DFT results

formula, system, method, remark, result
"Mg_Ga close to the interface of the a-SiO2/a-InGaZnO4 heterostructure, model no. 2", at a depth of 3.9 Å in amorphous InGaZnO4 from interface 1, hybrid DFT (HSE06), one site in one model; a metastable level; this method missed its lab check, "Et − Ev (+1/0), a-InGaZnO4 1.71 eV; Et − Ev (0/-1), a-InGaZnO4 1.06 eV"
V_O with 2 added H near the a-Al2O3/a-InGaZnO4 interface, at a depth of 6.6 Å in amorphous InGaZnO4 from interface 2, hybrid DFT (HSE06), one site in one model; the glass itself may hold the carrier; the passivant doesn't stay bonded at the defect; a nearby site is lower; a lower state of another sort isn't counted; includes a wider rearrangement of the stack; an unsure charge correction; this method missed its lab check, "Et − Ev (+4/+2), a-InGaZnO4 2.56 eV"